Computed values

zircon-type hafnium(IV) silicate, complex formed by a H interstitial defect and P replacing Si, charge -1, spin 1/2, about C1 symmetry, nucleus: Hf with 8 O at 2.09 to 2.33 Å, 3.76 Å from the atom with the most spin
functional: HSE06
remark: this charge is never the stable one; the isotropic part lacks core polarization
¹⁷⁷Hf isotropic hyperfine parameter a_iso: 13.5 MHz
dipolar ¹⁷⁷Hf hyperfine coupling constant T (A∥ = a_iso + 2T): 1.49 MHz

HfZrO4 [Pc], F on O's site next to Y on Zr's site, polar orthorhombic phase, Hf and Zr in alternate (001) planes, charge +1, spin 1/2, on the O site with 1 Hf and 2 Zr at a mean 2.11 Å, about C1 symmetry, nucleus: Hf with 7 O at 2.09 to 2.24 Å, 2.12 Å from the atom with the most spin
functional: PBEsol on HSE06 geometries
remark: a lower, rearranged state exists; the isotropic part lacks core polarization
¹⁷⁷Hf isotropic hyperfine parameter a_iso: -14.0 MHz
dipolar ¹⁷⁷Hf hyperfine coupling constant T (A∥ = a_iso + 2T): -0.39 MHz

monoclinic HfO2 [P21/c], In on Hf's site next to Nb on Hf's site, charge -1, spin 1/2, about C1 symmetry, nucleus: Hf with 7 O at 2.05 to 2.25 Å, 3.4 Å from the atom with the most spin
functional: DD-PBE0 on HSE06 geometries
remark: hardly checked against measurements for such a metal; the isotropic part lacks core polarization
¹⁷⁷Hf isotropic hyperfine parameter a_iso: 5.46 MHz
dipolar ¹⁷⁷Hf hyperfine coupling constant T (A∥ = a_iso + 2T): 0.53 MHz